## orthorhombic La₄Pt₄Bi₃Sb [Imm2, No. 44]
MACE-MPA-0 (machine-learned potential) results
remark: without LO-TO splitting
highest Γ-point phonon frequency: 178 cm-1

## MnAl5 [P-62m]
vdW-DF3-opt1 results
remark: without LO-TO splitting
highest Γ-point phonon frequency: 419 cm-1